* Ge2 Na2 O7 Zr1 (No. 15): DFT-r2SCAN calculated VBM–CBM gap 4.44 eV
* B1 Ir1 Pr1 Pt1 (No. 153): DFT-PBE (remark: 4f levels left out) calculated VBM–CBM gap 0.00 eV
* Cu2 Li4 Se3 (No. 44): r²SCANh calculated VBM–CBM gap 2.31 eV
* Fe6 H2 In1 Zn1 (No. 187): DFT-r2SCAN calculated VBM–CBM gap 0.00 eV
* Ca1 Mg2 Sb2 (No. 164): DFT-HSE06 calculated VBM–CBM gap 1.31 eV
* Mg4 Ni2 Sc3 (No. 139): DFT-PBE calculated VBM–CBM gap 0.00 eV
* Mn1 O2 Rb1 (No. 11): r²SCAN+U+rVV10 calculated VBM–CBM gap 2.46 eV
* B2 Fe1 Ni1 (No. 26), NM calculation: DFT-r2SCAN calculated VBM–CBM gap 0.00 eV
* B1 Na1 Si1 (No. 194): DFT-HSE06 calculated VBM–CBM gap 0.00 eV
* O3 Rh2 (No. 167), start: r²SCAN: GW (G0W0@r²SCAN) calculated VBM–CBM gap 1.62 eV; vs measured: band gap 1.4 eV (I)
* Ag2 Ba1 Se4 Ti1 (No. 40): DFT-HSE06 calculated VBM–CBM gap 1.86 eV
* Au1 Lu2 Na1 Te4 (No. 160): DFT-HSE06 calculated VBM–CBM gap 1.59 eV
* BaSiF6 (R-3m): DD-r²SCANH with spin-orbit coupling calculated VBM–CBM gap 14.03 eV
* Ag2 Rb1 S4 V1 (No. 40): DFT-HSE06 calculated VBM–CBM gap 1.90 eV
* As1 Mg3 Sb1 (No. 186): r²SCAN+rVV10 calculated VBM–CBM gap 1.81 eV
* Ga2 Li1 Na1 Te4 (No. 82): HSEsol calculated VBM–CBM gap 2.46 eV